DFT results

## N3 Nb4 (I4/mmm, tetragonal), on the lattice of Mo4N3
DFT (PBE) results
theoretical band gap: 0.0 eV
expt.: unstrained NbN0.75 (alloy): band gap 0 eV (metallic, no gap)

## O4 Si1 Zr1 (P321, trigonal), on the lattice of GeSiO4
DFT (PBE) results
theoretical band gap: 4.7 eV
expt.: unstrained O4 Si1 Zr1 (amorphous): band gap 6.0 eV

## In4Al2N3Sb3 (P3m1)
DFT (PBEsol) results
theoretical band gap: 0.0 eV

## Al2 O6 Sr1 Zr1 (P4/mmm, tetragonal)
HSE06@PBE results
theoretical band gap: 3.6 eV

## MnPtTe2 (Imm2)
DFT (PBEsol) results
theoretical band gap: 0.0 eV

## As1 Cd2 P1 Te6 (Cm, monoclinic), -1.5% uniaxial strain along [010]
DFT-LDA results
theoretical band gap: 0.0 eV

## Ba1 O2 Ru1 Se1 (P4/mmm, tetragonal), at 15 GPa
LAK results
theoretical band gap: 0.0 eV

## InGaS2 (R3m), on the lattice of InGaSe2
HSE06@PBE results
theoretical band gap: 1.1 eV

## Hf1 Se10 Ti4 (P3̄m1, trigonal), -0.8% biaxial strain in the (0001) plane
DFT (PBE) results
theoretical band gap: 0.0 eV

## S4 Sn1 Zr1, 2D sheet, +1% biaxial strain in its plane
WC results
theoretical band gap: 0.3 eV

## cubic SiAs₂
DFT (PBE) results
theoretical band gap: 0.0 eV

## In3GaSb4 (Pmm2)
DFT (PBE) results
theoretical band gap: 0.0 eV

## GaB5N5As (P3m1), on the lattice of GaB5N5P
r2SCAN+rVV10 results
theoretical band gap: 0.0 eV

## NaLaZr2O6 (Imm2)
PBE0@PBE results
theoretical band gap: 6.4 eV

## Ge1 Si4 (R3̄m, rhombohedral), -1.5% uniaxial strain along [1-100]
DFT (PBE) results
theoretical band gap: 0.3 eV
expt.: Si0.8Ge0.2 (alloy, amorphous): optical gap 1.62 eV (film, hydrogenated (a-Si1-xGex:H), glow discharge)

## Ba4 O5 Sr1 (I4/mmm, tetragonal)
hybrid DFT (HSE06) results
theoretical band gap: 3.5 eV